DFT results

r2SCAN+rVV10 on rescaled rev-vdW-DF2 geometries predicts that Sc-terminated ScSi(010) with one Sc atom in the surface plane replaced by Mg (cell axes ordered c < a < b) (remark: the same calculation in rev-vdW-DF2 missed its lab check on pure metals; reference state: run without spin, though it may be magnetic) has a segregation energy relative to the equivalent site 4.8 Å below the surface (negative if this site is favored) of -0.58 eV. RPBE on r2SCAN geometries predicts that substitutional Al on the Hf site at the coherent (111) twin boundary with the mirror plane on the cation layer in HfN (No. 225) (remark: not checked against measurements) has a segregation energy at the site closest to the fault plane (negative = bound) of 1.371 eV and an E<sub>seg</sub> at the most stable site near the fault, negative for binding of -0.111 eV.